Relaxed structures from a DFT study of Zr at the coincidence interface of Ru(0001) with bcc Ta(110)

They can include metastable forms and reference structures, such as a clean host or a free molecule. Learned potentials proposed many of the starting structures, and made any amorphous part.

A periodic cell (Ru83Ta40Zr), relaxed in r2SCAN with the first 22 atoms held:
124
Lattice="-4.0563 7.0257 0 -6.7605 -7.0257 0 -0.5443 -0.341 24.4468" pbc="T T T"
Ta -5.84 -5.061 20.402
Ta -8.843 -3.606 20.443
Ta -6.482 -2.196 20.449
Ta -9.472 -0.865 20.43
Ta -4.063 -0.865 20.43
Ta -7.08 0.648 20.432
Ta -1.671 0.648 20.432
Ta -4.488 1.965 20.402
Ta -7.491 3.42 20.443
Ta -5.131 4.83 20.449
Ru -6.695 -4.581 22.696
Ru -5.197 -2.349 22.712
Ru -7.977 -2.241 22.729
Ru -2.569 -2.241 22.729
Ru -9.255 0.135 22.736
Ru -3.846 0.135 22.736
Ru -7.994 2.344 22.735
Ru -2.585 2.344 22.735
Ru -5.344 2.445 22.696
Ru -3.846 4.677 22.712
Ru -6.494 -0.021 22.759
Ru -1.085 -0.021 22.759
Ru -6.037 -5.844 0.422
Ru -7.42 -3.503 0.418
Ru -4.708 -3.525 0.407
Ru -8.752 -1.158 0.428
Ru -6.034 -1.189 0.42
Ru -3.345 -1.155 0.417
Ru -7.366 1.16 0.438
Ru -4.684 1.182 0.427
Ru -1.959 1.163 0.444
Ru -6.067 3.524 0.416
Ru -3.356 3.501 0.411
Ru -4.682 5.837 0.42
Ru -6.044 -4.285 2.52
Ru -7.392 -1.951 2.525
Ru -4.677 -1.96 2.517
Ru -1.987 -1.951 2.518
Ru -8.738 0.391 2.528
Ru -6.03 0.382 2.533
Ru -3.328 0.392 2.529
Ru -0.621 0.383 2.537
Ru -7.393 2.734 2.519
Ru -4.695 2.737 2.525
Ru -1.986 2.73 2.531
Ru -3.329 5.069 2.525
Ru -6.042 -5.85 4.648
Ru -6.022 -1.165 4.65
Ru -7.374 1.174 4.65
Ru -7.391 -3.528 4.655
Ru -4.683 -3.514 4.676
Ru -8.739 -1.173 4.689
Ru -3.329 -1.173 4.667
Ru -4.683 1.168 4.668
Ru -1.976 1.172 4.679
Ru -6.033 3.513 4.671
Ru -3.329 3.501 4.656
Ru -4.687 5.86 4.653
Ru -6.032 -4.298 6.811
Ru -7.348 -1.968 6.765
Ru -1.961 -1.955 6.805
Ru -4.669 -1.949 6.807
Ru -8.736 0.412 6.766
Ru -6.043 0.385 6.815
Ru -3.328 0.383 6.809
Ru -0.616 0.387 6.817
Ru -7.38 2.74 6.813
Ru -4.675 2.726 6.811
Ru -1.973 2.756 6.836
Ru -3.349 5.061 6.772
Ru -6.047 -5.839 8.923
Ru -4.687 -3.503 8.929
Ru -5.961 -1.155 8.93
Ru -3.28 -1.196 8.906
Ru -7.372 1.213 8.915
Ru -4.682 1.166 8.918
Ru -1.99 1.182 8.929
Ru -6.016 3.505 8.93
Ru -3.353 3.492 8.934
Ru -4.715 5.864 8.925
Ru -7.349 -3.559 8.957
Zr -8.686 -1.189 9.002
Ru -6.086 0.453 11.024
Ru -5.972 -4.384 11.085
Ru -4.58 -1.893 11.064
Ru -3.352 0.332 11.059
Ru -0.668 0.461 11.056
Ru -4.632 2.647 11.099
Ru -7.417 2.768 11.092
Ru -2.001 2.782 11.083
Ru -5.887 4.986 11.102
Ru -7.135 -2.068 11.245
Ru -10.027 -1.919 11.179
Ru -8.746 0.322 11.192
Ta -7.43 -4.337 13.366
Ta -5.052 -2.939 13.371
Ta -8.095 -1.478 13.426
Ta -2.661 -1.49 13.385
Ta -10.905 -0.166 13.411
Ta -5.484 -0.164 13.369
Ta -8.496 1.349 13.41
Ta -3.051 1.312 13.378
Ta -6.084 2.689 13.36
Ta -3.708 4.055 13.391
Ta -5.95 -5.006 15.748
Ta -8.902 -3.627 15.737
Ta -4.063 -0.807 15.729
Ta -7.005 0.585 15.744
Ta -4.589 2.016 15.729
Ta -7.556 3.397 15.733
Ta -6.495 -2.211 15.767
Ta -9.474 -0.802 15.759
Ta -1.605 0.585 15.754
Ta -5.153 4.814 15.76
Ta -7.401 -4.325 18.063
Ta -4.994 -2.908 18.076
Ta -7.958 -1.526 18.081
Ta -2.552 -1.527 18.076
Ta -10.953 -0.098 18.081
Ta -5.54 -0.1 18.072
Ta -8.494 1.301 18.078
Ta -3.089 1.3 18.074
Ta -6.046 2.699 18.055
Ta -3.643 4.119 18.079

A periodic cell (Ru83Ta40Zr), relaxed in r2SCAN with the first 22 atoms held:
124
Lattice="-4.0563 7.0257 0 -6.7605 -7.0257 0 -0.5443 -0.341 24.4468" pbc="T T T"
Ta -5.84 -5.061 20.402
Ta -8.843 -3.606 20.443
Ta -6.482 -2.196 20.449
Ta -9.472 -0.865 20.43
Ta -4.063 -0.865 20.43
Ta -7.08 0.648 20.432
Ta -1.671 0.648 20.432
Ta -4.488 1.965 20.402
Ta -7.491 3.42 20.443
Ta -5.131 4.83 20.449
Ru -6.695 -4.581 22.696
Ru -5.197 -2.349 22.712
Ru -7.977 -2.241 22.729
Ru -2.569 -2.241 22.729
Ru -9.255 0.135 22.736
Ru -3.846 0.135 22.736
Ru -7.994 2.344 22.735
Ru -2.585 2.344 22.735
Ru -5.344 2.445 22.696
Ru -3.846 4.677 22.712
Ru -6.494 -0.021 22.759
Ru -1.085 -0.021 22.759
Ru -6.041 -5.84 0.42
Ru -7.425 -3.499 0.416
Ru -4.712 -3.521 0.412
Ru -8.758 -1.152 0.414
Ru -6.04 -1.187 0.425
Ru -3.349 -1.153 0.419
Ru -7.372 1.164 0.439
Ru -4.688 1.185 0.423
Ru -1.965 1.164 0.439
Ru -6.072 3.528 0.417
Ru -3.36 3.504 0.421
Ru -4.689 5.838 0.422
Ru -6.052 -4.282 2.521
Ru -4.688 -1.953 2.524
Ru -7.402 -1.948 2.527
Ru -1.993 -1.947 2.53
Ru -8.745 0.398 2.522
Ru -6.04 0.384 2.528
Ru -3.338 0.395 2.533
Ru -0.629 0.388 2.523
Ru -7.406 2.733 2.52
Ru -4.702 2.744 2.53
Ru -1.995 2.734 2.527
Ru -3.336 5.071 2.524
Ru -6.046 -5.848 4.667
Ru -7.393 -3.503 4.657
Ru -4.697 -3.509 4.671
Ru -8.742 -1.163 4.653
Ru -6.047 -1.17 4.67
Ru -3.341 -1.167 4.677
Ru -7.399 1.175 4.668
Ru -4.693 1.166 4.651
Ru -1.994 1.165 4.655
Ru -6.056 3.522 4.657
Ru -3.345 3.515 4.693
Ru -4.701 5.862 4.652
Ru -6.042 -4.289 6.809
Ru -7.398 -1.961 6.815
Ru -1.967 -1.962 6.819
Ru -4.691 -1.947 6.814
Ru -8.752 0.395 6.81
Ru -6.056 0.393 6.803
Ru -3.343 0.405 6.821
Ru -0.646 0.399 6.8
Ru -7.401 2.745 6.811
Ru -4.718 2.72 6.775
Ru -1.971 2.733 6.778
Ru -3.336 5.104 6.774
Ru -6.065 -5.855 8.925
Ru -7.351 -3.505 8.927
Ru -4.701 -3.498 8.933
Ru -6.047 -1.161 8.921
Ru -3.307 -1.179 8.908
Ru -8.691 -1.147 8.913
Ru -4.728 1.123 8.928
Ru -7.425 1.199 8.924
Ru -1.997 1.154 8.923
Ru -6.1 3.5 8.935
Ru -4.711 5.913 8.931
Zr -3.366 3.525 9.04
Ru -6.153 0.443 11.049
Ru -6.019 -4.346 11.085
Ru -7.278 -2.009 11.068
Ru -4.644 -1.873 11.063
Ru -8.795 0.372 11.061
Ru -3.388 0.358 11.058
Ru -0.729 0.485 11.094
Ru -7.432 2.802 11.104
Ru -5.891 4.991 11.067
Ru -10.05 -1.786 11.173
Ru -4.712 2.619 11.222
Ru -1.991 2.824 11.224
Ta -7.392 -4.32 13.394
Ta -4.991 -2.949 13.362
Ta -8.026 -1.48 13.393
Ta -2.623 -1.462 13.362
Ta -10.844 -0.158 13.409
Ta -5.442 -0.145 13.377
Ta -8.444 1.329 13.38
Ta -3.025 1.311 13.407
Ta -6.074 2.715 13.4
Ta -3.649 4.047 13.389
Ta -5.915 -5.013 15.745
Ta -6.471 -2.211 15.743
Ta -9.432 -0.813 15.739
Ta -4.035 -0.799 15.728
Ta -6.982 0.59 15.746
Ta -4.57 2.022 15.75
Ta -7.54 3.407 15.746
Ta -8.878 -3.63 15.755
Ta -1.571 0.583 15.76
Ta -5.125 4.818 15.75
Ta -7.387 -4.328 18.064
Ta -4.984 -2.902 18.073
Ta -7.942 -1.526 18.076
Ta -2.538 -1.523 18.074
Ta -10.935 -0.102 18.076
Ta -5.527 -0.095 18.072
Ta -8.483 1.302 18.075
Ta -3.075 1.303 18.08
Ta -6.039 2.703 18.06
Ta -3.631 4.121 18.08

A periodic cell (Ru83Ta40Zr), relaxed in r2SCAN with the first 22 atoms held:
124
Lattice="-4.0563 7.0257 0 -6.7605 -7.0257 0 -0.5443 -0.341 24.4468" pbc="T T T"
Ta -5.84 -5.061 20.402
Ta -8.843 -3.606 20.443
Ta -6.482 -2.196 20.449
Ta -9.472 -0.865 20.43
Ta -4.063 -0.865 20.43
Ta -7.08 0.648 20.432
Ta -1.671 0.648 20.432
Ta -4.488 1.965 20.402
Ta -7.491 3.42 20.443
Ta -5.131 4.83 20.449
Ru -6.695 -4.581 22.696
Ru -5.197 -2.349 22.712
Ru -7.977 -2.241 22.729
Ru -2.569 -2.241 22.729
Ru -9.255 0.135 22.736
Ru -3.846 0.135 22.736
Ru -7.994 2.344 22.735
Ru -2.585 2.344 22.735
Ru -5.344 2.445 22.696
Ru -3.846 4.677 22.712
Ru -6.494 -0.021 22.759
Ru -1.085 -0.021 22.759
Ru -6.038 -5.847 0.422
Ru -7.42 -3.507 0.429
Ru -4.709 -3.528 0.409
Ru -8.755 -1.161 0.415
Ru -6.035 -1.195 0.418
Ru -3.347 -1.162 0.418
Ru -7.368 1.157 0.436
Ru -4.684 1.179 0.423
Ru -1.959 1.156 0.439
Ru -6.068 3.52 0.42
Ru -3.356 3.497 0.41
Ru -4.683 5.833 0.424
Ru -6.047 -4.295 2.529
Ru -7.393 -1.96 2.525
Ru -4.684 -1.967 2.526
Ru -1.985 -1.959 2.526
Ru -8.738 0.384 2.519
Ru -6.03 0.377 2.523
Ru -3.332 0.379 2.524
Ru -0.623 0.374 2.535
Ru -7.394 2.72 2.52
Ru -4.698 2.731 2.522
Ru -1.987 2.722 2.527
Ru -3.33 5.059 2.527
Ru -6.04 -5.876 4.647
Ru -7.39 -3.531 4.692
Ru -4.679 -3.52 4.66
Ru -8.751 -1.184 4.65
Ru -6.022 -1.18 4.651
Ru -3.336 -1.191 4.669
Ru -1.98 1.145 4.654
Ru -7.387 1.156 4.671
Ru -4.684 1.161 4.664
Ru -6.038 3.497 4.671
Ru -3.343 3.506 4.654
Ru -4.68 5.842 4.677
Ru -6.009 -4.324 6.773
Ru -7.375 -1.953 6.768
Ru -4.685 -1.98 6.822
Ru -1.969 -1.977 6.81
Ru -8.743 0.366 6.796
Ru -6.035 0.379 6.805
Ru -3.334 0.363 6.804
Ru -0.631 0.391 6.82
Ru -7.387 2.721 6.813
Ru -4.682 2.715 6.81
Ru -2.005 2.702 6.775
Ru -3.312 5.05 6.822
Ru -6.016 -5.924 8.931
Ru -4.642 -3.51 8.942
Ru -8.719 -1.175 8.893
Ru -5.996 -1.16 8.926
Ru -3.301 -1.208 8.906
Ru -4.685 1.148 8.923
Ru -2.021 1.119 8.922
Ru -7.414 1.155 8.919
Ru -6.032 3.473 8.934
Ru -3.393 3.499 8.929
Ru -4.669 5.84 8.926
Zr -7.391 -3.555 9.037
Ru -6.102 0.436 11.033
Ru -0.705 0.441 11.032
Ru -10.014 -1.932 11.055
Ru -4.629 -1.931 11.066
Ru -8.753 0.284 11.079
Ru -3.372 0.301 11.07
Ru -4.67 2.628 11.089
Ru -7.406 2.745 11.087
Ru -5.889 4.978 11.095
Ru -5.93 -4.448 11.225
Ru -7.227 -2.046 11.237
Ru -2.083 2.709 11.205
Ta -7.399 -4.282 13.383
Ta -4.998 -2.904 13.401
Ta -8.05 -1.427 13.433
Ta -2.622 -1.444 13.382
Ta -10.854 -0.129 13.371
Ta -5.45 -0.13 13.381
Ta -8.452 1.374 13.394
Ta -3.048 1.356 13.386
Ta -6.048 2.729 13.368
Ta -3.666 4.108 13.378
Ta -8.887 -3.592 15.739
Ta -4.035 -0.778 15.729
Ta -6.99 0.612 15.744
Ta -1.578 0.612 15.743
Ta -4.57 2.043 15.742
Ta -7.526 3.422 15.74
Ta -5.92 -4.981 15.754
Ta -6.473 -2.183 15.772
Ta -9.464 -0.77 15.758
Ta -5.124 4.841 15.751
Ta -7.391 -4.31 18.06
Ta -4.98 -2.893 18.081
Ta -7.949 -1.511 18.082
Ta -2.538 -1.512 18.072
Ta -10.941 -0.081 18.076
Ta -5.528 -0.085 18.072
Ta -8.481 1.315 18.078
Ta -3.076 1.315 18.076
Ta -6.036 2.712 18.057
Ta -3.634 4.134 18.077

A periodic cell (Ru83Ta40Zr), relaxed in r2SCAN with the first 22 atoms held:
124
Lattice="-4.0563 7.0257 0 -6.7605 -7.0257 0 -0.5443 -0.341 24.4468" pbc="T T T"
Ta -5.84 -5.061 20.402
Ta -8.843 -3.606 20.443
Ta -6.482 -2.196 20.449
Ta -9.472 -0.865 20.43
Ta -4.063 -0.865 20.43
Ta -7.08 0.648 20.432
Ta -1.671 0.648 20.432
Ta -4.488 1.965 20.402
Ta -7.491 3.42 20.443
Ta -5.131 4.83 20.449
Ru -6.695 -4.581 22.696
Ru -5.197 -2.349 22.712
Ru -7.977 -2.241 22.729
Ru -2.569 -2.241 22.729
Ru -9.255 0.135 22.736
Ru -3.846 0.135 22.736
Ru -7.994 2.344 22.735
Ru -2.585 2.344 22.735
Ru -5.344 2.445 22.696
Ru -3.846 4.677 22.712
Ru -6.494 -0.021 22.759
Ru -1.085 -0.021 22.759
Ru -6.05 -5.84 0.421
Ru -7.432 -3.499 0.417
Ru -4.721 -3.524 0.413
Ru -8.766 -1.153 0.413
Ru -6.048 -1.188 0.421
Ru -3.357 -1.154 0.417
Ru -7.381 1.165 0.442
Ru -4.697 1.186 0.423
Ru -6.08 3.526 0.421
Ru -3.369 3.503 0.409
Ru -4.699 5.839 0.42
Ru -1.974 1.165 0.45
Ru -6.069 -4.283 2.531
Ru -4.706 -1.958 2.52
Ru -7.415 -1.944 2.517
Ru -2.008 -1.949 2.529
Ru -8.759 0.393 2.521
Ru -6.056 0.385 2.526
Ru -3.352 0.395 2.53
Ru -0.645 0.385 2.532
Ru -7.417 2.734 2.527
Ru -4.717 2.743 2.532
Ru -2.01 2.734 2.527
Ru -3.35 5.071 2.514
Ru -6.06 -5.844 4.646
Ru -7.41 -3.506 4.66
Ru -4.721 -3.513 4.674
Ru -8.772 -1.168 4.674
Ru -6.066 -1.167 4.668
Ru -3.362 -1.18 4.655
Ru -7.42 1.172 4.665
Ru -4.723 1.183 4.65
Ru -2.012 1.171 4.686
Ru -6.067 3.515 4.681
Ru -3.375 3.519 4.657
Ru -4.716 5.847 4.652
Ru -6.082 -4.302 6.823
Ru -7.416 -1.95 6.806
Ru -4.72 -1.953 6.806
Ru -2.008 -1.943 6.818
Ru -8.78 0.395 6.808
Ru -6.081 0.406 6.801
Ru -3.395 0.376 6.77
Ru -0.648 0.39 6.769
Ru -7.429 2.736 6.817
Ru -4.704 2.726 6.827
Ru -2.018 2.762 6.772
Ru -3.369 5.074 6.807
Ru -6.051 -5.848 8.925
Ru -7.398 -3.489 8.937
Ru -4.741 -3.5 8.926
Ru -8.767 -1.175 8.905
Ru -3.368 -1.221 8.912
Ru -6.068 -1.147 8.909
Ru -7.461 1.179 8.928
Ru -4.794 1.164 8.936
Ru -6.07 3.499 8.928
Ru -3.402 3.566 8.948
Ru -4.704 5.841 8.915
Zr -2.048 1.193 9.034
Ru -7.314 -1.985 11.05
Ru -5.993 5.022 11.035
Ru -6.075 -4.354 11.081
Ru -4.718 -1.897 11.059
Ru -8.861 0.344 11.079
Ru -6.191 0.478 11.096
Ru -4.689 2.67 11.077
Ru -7.48 2.783 11.078
Ru -3.358 5.17 11.084
Ru -3.525 0.284 11.177
Ru -0.799 0.471 11.232
Ru -2.058 2.892 11.238
Ta -6.024 2.74 13.345
Ta -7.342 -4.299 13.406
Ta -4.945 -2.947 13.366
Ta -8.007 -1.462 13.385
Ta -2.57 -1.442 13.389
Ta -10.799 -0.135 13.432
Ta -5.415 -0.137 13.393
Ta -8.386 1.333 13.37
Ta -2.968 1.345 13.395
Ta -3.618 4.077 13.395
Ta -5.885 -5.007 15.742
Ta -8.855 -3.62 15.747
Ta -6.438 -2.202 15.738
Ta -4.003 -0.792 15.726
Ta -6.951 0.596 15.749
Ta -4.55 2.033 15.737
Ta -7.505 3.412 15.728
Ta -5.09 4.828 15.745
Ta -9.39 -0.808 15.765
Ta -1.544 0.593 15.777
Ta -7.373 -4.323 18.061
Ta -4.966 -2.9 18.072
Ta -7.923 -1.525 18.077
Ta -2.52 -1.519 18.072
Ta -10.916 -0.095 18.084
Ta -5.512 -0.092 18.068
Ta -8.465 1.308 18.076
Ta -3.064 1.307 18.083
Ta -6.025 2.707 18.056
Ta -3.617 4.122 18.078

A periodic cell (Ru83Ta40Zr), relaxed in r2SCAN with the first 22 atoms held:
124
Lattice="-4.0563 7.0257 0 -6.7605 -7.0257 0 -0.5443 -0.341 24.4468" pbc="T T T"
Ta -5.84 -5.061 20.402
Ta -8.843 -3.606 20.443
Ta -6.482 -2.196 20.449
Ta -9.472 -0.865 20.43
Ta -4.063 -0.865 20.43
Ta -7.08 0.648 20.432
Ta -1.671 0.648 20.432
Ta -4.488 1.965 20.402
Ta -7.491 3.42 20.443
Ta -5.131 4.83 20.449
Ru -6.695 -4.581 22.696
Ru -5.197 -2.349 22.712
Ru -7.977 -2.241 22.729
Ru -2.569 -2.241 22.729
Ru -9.255 0.135 22.736
Ru -3.846 0.135 22.736
Ru -7.994 2.344 22.735
Ru -2.585 2.344 22.735
Ru -5.344 2.445 22.696
Ru -3.846 4.677 22.712
Ru -6.494 -0.021 22.759
Ru -1.085 -0.021 22.759
Ru -6.047 -5.845 0.426
Ru -7.431 -3.507 0.419
Ru -4.719 -3.528 0.413
Ru -8.765 -1.16 0.415
Ru -6.048 -1.193 0.423
Ru -3.358 -1.16 0.416
Ru -7.379 1.158 0.44
Ru -4.696 1.179 0.433
Ru -1.971 1.158 0.439
Ru -6.081 3.52 0.416
Ru -3.368 3.497 0.408
Ru -4.695 5.832 0.419
Ru -6.067 -4.291 2.53
Ru -7.417 -1.961 2.52
Ru -4.702 -1.965 2.527
Ru -2.005 -1.957 2.515
Ru -8.762 0.383 2.523
Ru -6.05 0.377 2.533
Ru -3.351 0.385 2.528
Ru -0.639 0.374 2.525
Ru -7.416 2.724 2.529
Ru -4.716 2.733 2.53
Ru -2.008 2.724 2.527
Ru -3.349 5.064 2.516
Ru -6.066 -5.865 4.662
Ru -7.423 -3.529 4.675
Ru -4.714 -3.522 4.68
Ru -8.771 -1.181 4.67
Ru -6.063 -1.194 4.655
Ru -3.366 -1.194 4.653
Ru -7.427 1.168 4.651
Ru -4.716 1.161 4.683
Ru -2.001 1.165 4.65
Ru -6.077 3.503 4.661
Ru -3.352 3.506 4.655
Ru -4.711 5.843 4.67
Ru -6.068 -4.311 6.816
Ru -7.418 -1.975 6.801
Ru -4.715 -1.951 6.824
Ru -2.01 -1.973 6.801
Ru -8.776 0.378 6.806
Ru -6.102 0.367 6.768
Ru -3.347 0.363 6.766
Ru -0.668 0.382 6.802
Ru -7.416 2.713 6.828
Ru -4.715 2.737 6.776
Ru -2.03 2.711 6.822
Ru -3.361 5.062 6.808
Ru -6.089 -5.892 8.922
Ru -7.431 -3.551 8.916
Ru -4.727 -3.512 8.934
Ru -8.751 -1.195 8.9
Ru -6.097 -1.221 8.929
Ru -3.323 -1.235 8.92
Ru -7.5 1.165 8.943
Ru -1.998 1.171 8.919
Ru -6.09 3.514 8.93
Ru -3.353 3.534 8.934
Ru -4.724 5.844 8.923
Zr -4.744 1.133 9.018
Ru -7.334 -2.073 11.048
Ru -6.038 -4.379 11.075
Ru -4.699 -1.873 11.074
Ru -8.854 0.312 11.057
Ru -0.752 0.44 11.084
Ru -2.072 2.738 11.072
Ru -7.453 2.757 11.069
Ru -5.957 4.986 11.078
Ru -3.334 5.129 11.069
Ru -3.373 0.288 11.185
Ru -6.289 0.387 11.246
Ru -4.671 2.667 11.219
Ta -7.369 -4.261 13.346
Ta -4.963 -2.926 13.359
Ta -7.971 -1.407 13.361
Ta -2.578 -1.423 13.406
Ta -10.808 -0.116 13.392
Ta -5.353 -0.084 13.448
Ta -8.407 1.363 13.375
Ta -2.962 1.38 13.426
Ta -6.041 2.757 13.398
Ta -3.61 4.108 13.381
Ta -5.895 -4.974 15.731
Ta -8.853 -3.596 15.727
Ta -6.444 -2.175 15.73
Ta -9.406 -0.777 15.727
Ta -7.511 3.432 15.741
Ta -3.994 -0.774 15.759
Ta -6.962 0.624 15.761
Ta -1.534 0.614 15.765
Ta -4.542 2.051 15.762
Ta -5.09 4.847 15.755
Ta -7.374 -4.309 18.053
Ta -4.971 -2.89 18.074
Ta -7.929 -1.508 18.069
Ta -2.518 -1.511 18.085
Ta -10.918 -0.082 18.071
Ta -5.513 -0.081 18.079
Ta -8.471 1.321 18.076
Ta -3.059 1.32 18.085
Ta -6.026 2.716 18.064
Ta -3.615 4.137 18.076

A periodic cell (Ru83Ta40Zr), relaxed in r2SCAN with the first 22 atoms held:
124
Lattice="-4.0563 7.0257 0 -6.7605 -7.0257 0 -0.5443 -0.341 24.4468" pbc="T T T"
Ta -5.84 -5.061 20.402
Ta -8.843 -3.606 20.443
Ta -6.482 -2.196 20.449
Ta -9.472 -0.865 20.43
Ta -4.063 -0.865 20.43
Ta -7.08 0.648 20.432
Ta -1.671 0.648 20.432
Ta -4.488 1.965 20.402
Ta -7.491 3.42 20.443
Ta -5.131 4.83 20.449
Ru -6.695 -4.581 22.696
Ru -5.197 -2.349 22.712
Ru -7.977 -2.241 22.729
Ru -2.569 -2.241 22.729
Ru -9.255 0.135 22.736
Ru -3.846 0.135 22.736
Ru -7.994 2.344 22.735
Ru -2.585 2.344 22.735
Ru -5.344 2.445 22.696
Ru -3.846 4.677 22.712
Ru -6.494 -0.021 22.759
Ru -1.085 -0.021 22.759
Ru -6.043 -5.84 0.422
Ru -7.426 -3.498 0.415
Ru -4.714 -3.522 0.411
Ru -8.759 -1.153 0.415
Ru -6.043 -1.187 0.419
Ru -3.352 -1.152 0.415
Ru -7.375 1.165 0.439
Ru -4.692 1.186 0.423
Ru -1.967 1.165 0.438
Ru -6.075 3.527 0.416
Ru -3.363 3.503 0.41
Ru -4.69 5.839 0.422
Ru -6.057 -4.281 2.524
Ru -4.693 -1.954 2.519
Ru -7.403 -1.947 2.529
Ru -1.997 -1.947 2.52
Ru -8.748 0.396 2.522
Ru -6.042 0.387 2.527
Ru -3.342 0.396 2.522
Ru -0.633 0.387 2.522
Ru -7.407 2.736 2.522
Ru -4.706 2.745 2.524
Ru -1.998 2.735 2.52
Ru -3.34 5.071 2.517
Ru -6.052 -5.848 4.652
Ru -7.405 -3.511 4.666
Ru -4.701 -3.508 4.674
Ru -8.757 -1.165 4.662
Ru -6.047 -1.165 4.664
Ru -3.346 -1.166 4.661
Ru -7.404 1.177 4.665
Ru -4.698 1.181 4.66
Ru -1.997 1.173 4.658
Ru -6.054 3.515 4.67
Ru -3.35 3.519 4.666
Ru -4.7 5.859 4.656
Ru -6.037 -4.289 6.794
Ru -4.687 -1.954 6.799
Ru -1.986 -1.951 6.8
Ru -7.395 -1.948 6.806
Ru -8.753 0.407 6.786
Ru -6.062 0.416 6.79
Ru -3.351 0.392 6.8
Ru -0.649 0.402 6.792
Ru -7.412 2.739 6.832
Ru -4.693 2.742 6.819
Ru -2.01 2.74 6.794
Ru -3.353 5.073 6.79
Ru -8.756 -1.159 8.848
Ru -6.059 -5.854 8.897
Ru -7.409 -3.543 8.879
Ru -4.724 -3.482 8.945
Ru -3.318 -1.178 8.888
Ru -6.021 -1.136 8.873
Ru -7.436 1.164 8.94
Ru -4.705 1.173 8.911
Ru -2.022 1.189 8.904
Ru -6.051 3.509 8.923
Ru -3.338 3.548 8.928
Ru -4.696 5.868 8.899
Ru -0.707 0.464 11.028
Ru -5.967 -4.413 11.125
Zr -7.245 -2.026 11.056
Ru -4.561 -1.89 11.092
Ru -8.837 0.343 11.066
Ru -3.395 0.361 11.051
Ru -6.085 0.531 11.081
Ru -4.651 2.696 11.056
Ru -2.069 2.732 11.092
Ru -7.451 2.765 11.077
Ru -5.939 5.008 11.065
Ru -3.342 5.149 11.055
Ta -6.032 2.714 13.349
Ta -7.397 -4.332 13.368
Ta -4.97 -2.968 13.388
Ta -2.62 -1.458 13.389
Ta -5.454 -0.177 13.385
Ta -10.857 -0.148 13.372
Ta -8.423 1.317 13.394
Ta -3.05 1.323 13.386
Ta -3.623 4.072 13.364
Ta -8.048 -1.452 13.555
Ta -5.914 -5.003 15.744
Ta -4.028 -0.806 15.741
Ta -1.576 0.584 15.745
Ta -4.568 2.019 15.736
Ta -7.517 3.402 15.736
Ta -5.121 4.813 15.741
Ta -8.88 -3.639 15.753
Ta -6.46 -2.217 15.783
Ta -9.446 -0.802 15.754
Ta -6.973 0.589 15.766
Ta -7.387 -4.333 18.066
Ta -4.98 -2.904 18.079
Ta -7.942 -1.529 18.088
Ta -2.533 -1.524 18.075
Ta -10.934 -0.1 18.076
Ta -5.524 -0.096 18.081
Ta -8.482 1.306 18.085
Ta -3.072 1.305 18.072
Ta -6.037 2.698 18.054
Ta -3.633 4.119 18.08
